DFT results

We ran hybrid DFT (HSE06) on SnNiFe2 (P4/mmm) and found that its magnetic moment is 1.58 μ_B/atom.
We ran DFT (LDA) on CrAs2Se6 (R3) (+2.4% biaxial (0001) strain at constant perpendicular cell length) (remark: doubtful: the run may have ended in a false, metastable or unconverged electronic or spin state) and found that its magnetic moment is 0.00 μ_B/atom.
When SnRhU (P-62m) is calculated with LDA+SOC, the magnetic moment is 0.57 μ_B/atom.
When VCo3 (I4/mmm) (on the lattice of VPd3) is calculated with DFT (LDA) (remark: doubtful), the magnetic moment is 0.65 μ_B/atom.
When CoFeTaTi (F-43m) is calculated with BLYP, the magnetic moment is 0.44 μ_B/atom.
We ran DFT-PBEsol on Al4CuMn3 (Pmmm) (-1.2% isotropic strain within the (001) plane) and found that its magnetic moment is 0.63 μ_B/atom.
When GaCo3 (Pm-3m) (+1% isotropic strain within the (001) plane) is calculated with DFT-PBEsol, the magnetic moment is 0.98 μ_B/atom.
When NpCuPO (P4/nmm) (+2.4% uniaxial strain along [001]) is calculated with SCAN+rVV10, the magnetic moment is 0.76 μ_B/atom.
When Al2Fe3Si (P-3m1) (+1% isotropic strain within the (0001) plane) is calculated with TASK (remark: doubtful), the magnetic moment is 0.20 μ_B/atom.
We ran DFT-PBEsol on CrVO4-type PVO4 (Cmcm) (spins up-up-down-down) and found that its magnetic moment is 0.00 μ_B/atom.
When TiCsSe2 (C2/c) (-3% biaxial (100) strain at constant perpendicular cell length) is calculated with LAK, the magnetic moment is 0.25 μ_B/atom.
We ran DFT-PBEsol on Ni2Co5Ge4 (P3m1) and found that its magnetic moment is 0.22 μ_B/atom.
When MnBa2B2O6 (R-3m) is calculated with OFR2 (remark: not the ground state), the magnetic moment is 0.45 μ_B/atom.
We ran DFT (LDA) on NiLaO2 (P4/mmm) (+0.8% strain applied along the [001] axis) and found that its magnetic moment is 0.03 μ_B/atom.
When In3Pt2Co (P-3m1) is calculated with HSEsol, the magnetic moment is 0.32 μ_B/atom.
When VTiHf2O8 (Pmm2) (-0.8% strain applied along the [010] axis) is calculated with DFT-PBEsol, the magnetic moment is 0.08 μ_B/atom.